crystal & space group & case & theory & net magnetization [μB per atom] \\
\hline
Sc2MnCo3 & P-3m1 & on the lattice of Sc2MnRh3 & rVV10+SOC & 0.8 \\